1. InGaZnO4 with an amorphous structure, Ga atom (neighbours O at 1.88, 1.90, 1.96 and 2.00 Å; H at 1.68 Å; nearest metal In at 2.95 Å; 1.68 Å from the defect) at an O vacancy holding two H (charge +2; as one H on metal and a hydroxyl; the missing O was bonded to 2 In, 1 Ga and 1 Zn; nearest metals Ga at 2.0 Å, In at 2.2 Å, Zn at 2.5 Å, In at 2.5 Å and Zn at 3.2 Å): r²SCAN (remark: not checked against measurements; a learned potential made the glass; without the cell's charged background, about 0.2 eV higher per unit of positive charge; with the core hole its sign may differ) initial-state Ga 1s binding-energy shift (relative to its element's mean in the defect-free film) 0.33 eV, initial-state Ga 1s binding-energy shift (relative to the same atom without the defect) 0.31 eV
2. amorphous In-Ga oxide (In:Ga = 1:1), Ga atom (bonded to 4 O; 3.48 Å from the defect) at an O vacancy holding two H (charge +2; as one H on metal and a hydroxyl; the missing O was bonded to 1 In and 2 Ga; nearest metals In at 2.0 Å, Ga at 2.2 Å, Ga at 2.2 Å, Ga at 3.2 Å and In at 3.3 Å): r²SCAN (remark: not checked against measurements; a learned potential made the glass; the structure isn't a minimum in HSE06; without the cell's charged background, about 0.2 eV higher per unit of positive charge; with the core hole its sign may differ) initial-state Ga 1s binding-energy shift (relative to its element's mean in the defect-free film) -0.01 eV, initial-state Ga 1s binding-energy shift (relative to the same atom without the defect) 0.03 eV
3. Ga2O3 with an amorphous structure, Ga atom (bonded to 5 O; to 4 O without the defect; 3.85 Å from the defect) at interstitial H (charge -1; as a hydroxyl; nearest metals Ga at 2.2 Å, Ga at 2.7 Å, Ga at 3.0 Å, Ga at 3.2 Å and Ga at 3.3 Å): r²SCAN (remark: not checked against measurements; a learned potential made the glass; metals trap two of the electrons, and in HSE06 such forms are almost never as stable as charge +1; includes a lasting rearrangement of the glass; without the cell's charged background, about 0.2 eV higher per unit of positive charge; with the core hole its sign may differ) initial-state Ga 1s binding-energy shift (relative to its element's mean in the defect-free film) -0.01 eV, initial-state Ga 1s binding-energy shift (relative to the same atom without the defect) -0.04 eV
4. amorphous indium gallium zinc oxide with an atomic ratio of In:Ga:Zn = 1:3:2, Ga atom (bonded to 4 O; 2.99 Å from the defect) at interstitial H (charge +1; as a hydroxyl; nearest metals Zn at 2.5 Å, In at 2.7 Å, Zn at 2.8 Å, Ga at 3.0 Å and Zn at 3.0 Å): r²SCAN (remark: not checked against measurements; a learned potential made the glass; without the cell's charged background, about 0.2 eV higher per unit of positive charge; with the core hole its sign may differ) initial-state Ga 1s binding-energy shift (relative to its element's mean in the defect-free film) -0.03 eV, initial-state Ga 1s binding-energy shift (relative to the same atom without the defect) 0.07 eV